With HSE06-D3(BJ)//r2SCAN+rVV10, we obtain for the etch step (*O)3SiF + H2O(g) → (*O)2SiF(OH) + *OH (H2O breaking the Si-O back bond; biaxially strained by -4%) on hydroxylated (101) face of α-cristobalite (SiO$_2$) bearing 4.9 Q³ silanols per nm² (simulation cell of 1.50 nm²) (remark: not checked against measurements) a pre-reaction adsorption energy (negative = favorable) of -0.66 eV and a product energy relative to the separated reactants of -0.24 eV.
Calculations on the etch step (*Ge)SiHCl2 + H2O(g) → *GeH + SiHCl2(OH)(g) (H2O breaking the last Si-Ge back bond) on slab of Ge(111) whose top-layer atoms are each capped with one H (simulation cell of 1.25 nm²) with r2SCAN+rVV10 (remark: not checked against measurements) yield a pre-reaction adsorption energy (negative = favorable) of -0.20 eV, a ΣE(isolated products) − ΣE(isolated reactants) of -0.61 eV, a relative energy of the adsorbed product state (separated reactants = 0) of -0.84 eV and an energy required to desorb the volatile reaction product of 0.23 eV.